DFT results

Formula, Space group, System, Method, Calculated energy gap [eV]
Ta₄Pd₃Au, Pm, under biaxial strain of +1% in the (100) plane, HSE, 0.00
ReCl6, P-31m, +2% biaxial strain in the (0001) plane, LDA, 0.00
Bi₄P₄Se₈TeS₃, Pm, -, HSE06+D3(BJ), 0.29
SrGaF₅, Immm, -, GGA-PBEsol, 5.52
MnP-type PdGe, Pnma, -, optB88-vdW, 0.00
HfSn₂TiS₈, C2/m, under biaxial strain of +3.6% in the (001) plane, optPBE-vdW, 0.00
La₂Ru₂Al₂C, C2/m, -, HSE03, 0.00
Ti₃Nb₂Ru₃, Cmmm, -, r²SCAN, 0.00